Computed values

HSE06 gives TlCuTiS$_{3}$ (thallium copper titanium sulfide) [P2$_{1}$/m, no. 11] a calculated minimum direct band gap of 1.10 eV.
G0W0 from r²SCAN predicts that Zr3AlC [Pm-3m] has a G0W0 electron lifetime at 2 eV of 4.3 fs, a G₀W₀ IMFP for 2 eV electrons of 1.6 nm, a G₀W₀ IMFP for 5 eV electrons of 0.4 nm, a hot-hole lifetime at 2 eV (G0W0) of 8.3 fs and a hot-hole inelastic mean free path λ$_{h}$ at 2 eV from one-shot GW of 1.9 nm.
r²SCAN+rVV10, for the best-conducting or the mean polarisation gives La$_{4}$Al$_{3}$O$_{10}$ (lanthanum aluminum oxide) [I4/mmm, no. 139] a photon energy at which the imaginary part of the interband dielectric function reaches 1 (highest-conductivity polarization or polarization average) of 0.83 eV and a ħω_p of the lowest plasmon (most conductive polarisation or polarisation average) of 0.72 eV.
AMSET without the carriers' screening of phonons (r²SCAN's bands fitted to HSE06's, with spin-orbit coupling) predicts that MgBeSi$_{2}$P$_{4}$ [I$\bar{4}$, no. 82] has an AMSET-calculated electron mobility μ$_{e}$ at 600 K of 139 cm² V⁻¹ s⁻¹, an AMSET-calculated power factor (PF) at 600 K, maximised over electron concentration of 25.7 μW/(cm K²), a thermoelectric power from AMSET for 10¹⁹ electrons/cm³ at 600 K of -286 μV K⁻¹, a maximum n-type thermoelectric figure of merit at 600 K for an assumed κ$_{L}$ of 0.58, an electron drift mobility along the second-best axis at T = 600 K from AMSET of 164 cm² V⁻¹ s⁻¹ and an intrinsic electron–polar-phonon scattering rate at 600 K of 29.0 per ps.